compound; case; method; remark; result
gas-phase reaction InPh3 → InPh2 + Ph; -; ωB97M(2)//PBE0-D3(BJ); not checked against measurements; BDE_298 322.7 kJ/mol
the fcc Ir(111) / 4 atomic planes of rock-salt HfN(001) / fcc Ir(111) junction; listed from the bottom up, matched at 5:3:5 surface cells, strained by up to 2.7%, each crystal's close-packed rows turned from the last one's by 14° then 14°, the two leads aligned; PBEsol + Landauer transport; "the same calculation in r2SCAN missed its lab check on sharp joins of pure metals; an idealized interface"; "specific resistance 19.5 fΩ m²; average reflection probability R 97.4 %; area-normalized Landauer conductance 0.04991 ×10¹⁵ S/m²"